{"formula": "clean Co(0001)", "case": "surface Co atom (bonded to 9 Co, and to C of the adsorbate; 0.1 Å above the adsorbate-free surface's top heavy atom; one of 3 alike) beside reacted ZnMe2 (split into CH3Zn (on Co) and CH3 (on Co)), θ = 1.19 nm⁻²", "xc": "r2SCAN ΔSCF on r2SCAN+rVV10 geometries", "remark": "its lab check passed, but had no case like this; other products may be lower; about the mean of a spin-split line", "core-level Co 2p3/2 binding-energy shift (relative to the substrate's own line) [eV]": -0.06, "initial-state part of the Co 2p3/2 shift (relative to the substrate's own line) [eV]": -0.11, "final-state (screening) part of the Co 2p3/2 shift (relative to the substrate's own line) [eV]": 0.05}